| crystal | symmetry | functional | remark | result |
|---|---|---|---|---|
| FeMoF7 | Imma | r2SCAN+U | - | E(lowest collinear) − E(spin spiral) 0.0 meV per magnetic atom; magnitude of the spin-spiral wave vector q 0 ° per nm; deviation from collinearity of the nearest mutually rotated spins in the spin spiral 0.00 deg |
| hexagonal ErMn3B2 (erbium manganese boride) | P6/mmm, #191 | r2SCAN | 4f moments left out | net magnetic moment μ 1.11 μB/atom |